Calculated properties

Task: estimate the r2SCAN meta-GGA result for Sc2Mg3Ag3 (R3m).
Answer: scandium 3d occupation number per atom 2.1, band center ε_3d − E_F of occupied Sc states -1.44 eV, silver 4d occupation number per atom 9.8 and band center ε_4d − E_F of occupied Ag states -5.25 eV

Q: What does r²SCAN+U give for Na2VF5 (C2/c)?
A: The vanadium 3d occupation number per atom is 2.9, the band center ε_3d − E_VBM of occupied V states is -2.29 eV, the fluorine 2p occupation number per atom is 5.7 and the band center ε_2p − E_VBM of occupied F states is -4.59 eV.

Q: What does r2SCAN meta-GGA give for TiTaWRu (P4mm)?
A: The titanium 3d occupation number per atom is 2.8, the band center ε_3d − E_F of occupied Ti states is -1.90 eV, the tantalum 5d occupation number per atom is 3.9, the band center ε_5d − E_F of occupied Ta states is -2.81 eV, the tungsten 5d occupation number per atom is 5.1 and the band center ε_5d − E_F of occupied W states is -2.13 eV.

Q: What does r2SCAN meta-GGA give for ThBrF3 (Pnma)?
A: The thorium 6d occupation number per atom is 1.2, the band center ε_6d − E_VBM of occupied Th states is -4.64 eV, the thorium 5f occupation number per atom is 0.5, the band center ε_5f − E_VBM of occupied Th states is -3.84 eV, the bromine 4p occupation number per atom is 5.3 and the band center ε_4p − E_VBM of occupied Br states is -1.03 eV.

Q: What does r2SCAN meta-GGA give for Ba3Al11 (Immm)?
A: The barium 5p occupation number per atom is 5.9, the band center ε_5p − E_F of occupied Ba states is -13.29 eV, the aluminum 3p occupation number per atom is 2.3 and the band center ε_3p − E_F of occupied Al states is -2.76 eV.

Task: estimate the r2SCAN meta-GGA result for MoRu5Ga4 (P4/mmm).
Answer: gallium 4p occupation number per atom 2.0 and band center ε_4p − E_F of occupied Ga states -4.05 eV

Task: estimate the r2SCAN meta-GGA result for SrPtSnGe2 (I4mm).
Answer: germanium 4s occupation number per atom 1.6, band center ε_4s − E_F of occupied Ge states -8.43 eV, germanium 4p occupation number per atom 2.9 and band center ε_4p − E_F of occupied Ge states -3.40 eV

Task: estimate the r2SCAN meta-GGA result for Pu2Pd2In (P4/mbm).
Answer: indium 5s occupation number per atom 1.0, band center ε_5s − E_F of occupied In states -5.60 eV, indium 5p occupation number per atom 1.8 and band center ε_5p − E_F of occupied In states -2.22 eV

Q: What does r2SCAN meta-GGA give for CaAu6Sn (P-1)?
A: The gold 5d occupation number per atom is 9.8, the band center ε_5d − E_F of occupied Au states is -4.39 eV, the tin 5s occupation number per atom is 1.7, the band center ε_5s − E_F of occupied Sn states is -7.24 eV, the tin 5p occupation number per atom is 2.8 and the band center ε_5p − E_F of occupied Sn states is -3.84 eV.

Task: estimate the r2SCAN meta-GGA result for ZrWSi (Pnma).
Answer: zirconium 4d occupation number per atom 3.2, band center ε_4d − E_F of occupied Zr states -2.55 eV, tungsten 5d occupation number per atom 5.1, band center ε_5d − E_F of occupied W states -2.87 eV, silicon 3p occupation number per atom 2.9 and band center ε_3p − E_F of occupied Si states -3.78 eV

Q: What does r²SCAN+rVV10 give for PH2F3 (Cmc21)?
A: The phosphorus 3p occupation number per atom is 1.7, the band center ε_3p − E_VBM of occupied P states is -4.88 eV, the hydrogen 1s occupation number per atom is 1.0, the band center ε_1s − E_VBM of occupied H states is -3.15 eV, the fluorine 2p occupation number per atom is 5.6 and the band center ε_2p − E_VBM of occupied F states is -3.10 eV.

Q: What does r2SCAN meta-GGA give for Ti5GaAl2 (I4/mmm)?
A: The titanium 3d occupation number per atom is 2.9, the band center ε_3d − E_F of occupied Ti states is -1.26 eV, the gallium 4s occupation number per atom is 1.2, the band center ε_4s − E_F of occupied Ga states is -6.98 eV, the gallium 4p occupation number per atom is 2.7 and the band center ε_4p − E_F of occupied Ga states is -2.55 eV.

Task: estimate the r²SCAN+U result for Sr2MnNbO6 (C2/c).
Answer: manganese 3d occupation number per atom 4.9, band center ε_3d − E_VBM of occupied Mn states -3.98 eV, niobium 4d occupation number per atom 2.6, band center ε_4d − E_VBM of occupied Nb states -4.89 eV, oxygen 2p occupation number per atom 5.1 and band center ε_2p − E_VBM of occupied O states -3.38 eV

Q: What does r²SCAN+U give for Cs2UBr2Cl4 (I4/mmm)?
A: The cesium 5p occupation number per atom is 6.0, the band center ε_5p − E_VBM of occupied Cs states is -7.30 eV, the uranium 6d occupation number per atom is 2.2, the uranium 5f occupation number per atom is 2.8, the band center ε_5f − E_VBM of occupied U states is -0.73 eV and the bromine 4p occupation number per atom is 5.4.

Task: estimate the r2SCAN meta-GGA result for Ca3CuSi3 (C2/m).
Answer: copper 3d occupation number per atom 9.8, band center ε_3d − E_F of occupied Cu states -3.11 eV, silicon 3p occupation number per atom 3.7 and band center ε_3p − E_F of occupied Si states -2.34 eV

Task: estimate the r²SCAN+U+rVV10 result for RbMnBr2F (P4/mmm).
Answer: fluorine 2p occupation number per atom 5.7 and band center ε_2p − E_VBM of occupied F states -3.41 eV

Q: What does r2SCAN meta-GGA give for Ti2MoZn (Fm-3m)?
A: The titanium 3d occupation number per atom is 2.9, the band center ε_3d − E_F of occupied Ti states is -1.54 eV, the molybdenum 4d occupation number per atom is 5.7, the band center ε_4d − E_F of occupied Mo states is -1.65 eV, the zinc 3d occupation number per atom is 9.9 and the band center ε_3d − E_F of occupied Zn states is -7.15 eV.

Task: estimate the r2SCAN meta-GGA result for Y3Cu4Ga4 (Immm).
Answer: yttrium 4d occupation number per atom 2.1, band center ε_4d − E_F of occupied Y states -2.14 eV, copper 3d occupation number per atom 9.7, band center ε_3d − E_F of occupied Cu states -3.06 eV, gallium 4s occupation number per atom 1.2 and band center ε_4s − E_F of occupied Ga states -6.42 eV

Q: What does r2SCAN meta-GGA give for La2Pd2Ga3 (C2/m)?
A: The lanthanum 5d occupation number per atom is 2.2, the band center ε_5d − E_F of occupied La states is -2.25 eV, the lanthanum 4f occupation number per atom is 0.2, the band center ε_4f − E_F of occupied La states is -1.87 eV, the palladium 4d occupation number per atom is 9.2 and the band center ε_4d − E_F of occupied Pd states is -3.49 eV.

Task: estimate the r²SCAN+rVV10 result for C14H10ClN3S (P-1).
Answer: carbon 2p occupation number per atom 2.7, band center ε_2p − E_VBM of occupied C states -4.99 eV, hydrogen 1s occupation number per atom 0.7, band center ε_1s − E_VBM of occupied H states -6.01 eV, nitrogen 2p occupation number per atom 3.3 and band center ε_2p − E_VBM of occupied N states -5.85 eV

Q: What does r2SCAN meta-GGA give for Sc3Pd2In (P4/mmm)?
A: The scandium 3d occupation number per atom is 1.8, the band center ε_3d − E_F of occupied Sc states is -2.20 eV, the palladium 4d occupation number per atom is 9.3, the band center ε_4d − E_F of occupied Pd states is -3.69 eV, the indium 5s occupation number per atom is 1.2 and the band center ε_5s − E_F of occupied In states is -5.90 eV.

Task: estimate the r²SCAN+rVV10 result for C16H8Cl3Cu2N4S4Se4 (P-1).
Answer: copper 3d occupation number per atom 9.7, band center ε_3d − E_F of occupied Cu states -1.20 eV, carbon 2p occupation number per atom 2.4, band center ε_2p − E_F of occupied C states -6.35 eV, nitrogen 2p occupation number per atom 3.2 and band center ε_2p − E_F of occupied N states -5.72 eV

Task: estimate the r2SCAN meta-GGA result for UNi2SiC (Cmcm).
Answer: uranium 6d occupation number per atom 2.9, uranium 5f occupation number per atom 2.8, band center ε_5f − E_F of occupied U states -0.89 eV, nickel 3d occupation number per atom 8.8, band center ε_3d − E_F of occupied Ni states -2.51 eV and silicon 3p occupation number per atom 2.9

Task: estimate the r2SCAN meta-GGA result for CmAsO3 (P21/m).
Answer: arsenic 4p occupation number per atom 1.7, band center ε_4p − E_VBM of occupied As states -4.32 eV, oxygen 2p occupation number per atom 4.9 and band center ε_2p − E_VBM of occupied O states -3.24 eV

Task: estimate the r2SCAN meta-GGA result for HfAuGa (F-43m).
Answer: hafnium 5d occupation number per atom 3.0, band center ε_5d − E_VBM of occupied Hf states -2.40 eV, gold 5d occupation number per atom 9.3, band center ε_5d − E_VBM of occupied Au states -5.75 eV, gallium 4s occupation number per atom 1.2 and band center ε_4s − E_VBM of occupied Ga states -6.39 eV

Task: estimate the r2SCAN meta-GGA result for LiEu(SO4)2 (P-4n2).
Answer: europium 5d occupation number per atom 1.1, band center ε_5d − E_VBM of occupied Eu states -3.96 eV, europium 4f occupation number per atom 6.3, band center ε_4f − E_VBM of occupied Eu states -0.64 eV, sulfur 3p occupation number per atom 1.2 and band center ε_3p − E_VBM of occupied S states -6.03 eV

Task: estimate the r2SCAN meta-GGA result for Ba3PdSn2O9 (P-3m1).
Answer: tin 5p occupation number per atom 0.9, band center ε_5p − E_VBM of occupied Sn states -4.30 eV, oxygen 2p occupation number per atom 5.2 and band center ε_2p − E_VBM of occupied O states -2.00 eV

Q: What does r2SCAN meta-GGA give for Zr10AuBi6 (P-31m)?
A: The zirconium 4d occupation number per atom is 3.2, the band center ε_4d − E_F of occupied Zr states is -1.91 eV, the gold 5d occupation number per atom is 9.4, the band center ε_5d − E_F of occupied Au states is -5.49 eV, the bismuth 6s occupation number per atom is 1.6 and the band center ε_6s − E_F of occupied Bi states is -11.92 eV.

Task: estimate the r²SCAN+rVV10 result for Na2TeBr6 (R-3).
Answer: tellurium 5s occupation number per atom 2.0, band center ε_5s − E_VBM of occupied Te states -10.69 eV, tellurium 5p occupation number per atom 2.8, bromine 4p occupation number per atom 5.4 and band center ε_4p − E_VBM of occupied Br states -1.47 eV

Task: estimate the r2SCAN meta-GGA result for Pd2Au3Bi2 (P-1).
Answer: palladium 4d occupation number per atom 9.4, band center ε_4d − E_F of occupied Pd states -2.69 eV, gold 5d occupation number per atom 9.7, band center ε_5d − E_F of occupied Au states -4.37 eV, bismuth 6s occupation number per atom 1.9 and band center ε_6s − E_F of occupied Bi states -10.99 eV

Q: What does r2SCAN meta-GGA give for Pd12Cu6Te (R-3)?
A: The tellurium 5p occupation number per atom is 3.8 and the band center ε_5p − E_F of occupied Te states is -5.64 eV.

Task: estimate the r2SCAN meta-GGA result for Sr2Pt4AuSn3 (P-4m2).
Answer: platinum 5d occupation number per atom 9.2, band center ε_5d − E_F of occupied Pt states -3.23 eV, gold 5d occupation number per atom 9.7, band center ε_5d − E_F of occupied Au states -4.30 eV, tin 5s occupation number per atom 1.5 and band center ε_5s − E_F of occupied Sn states -7.83 eV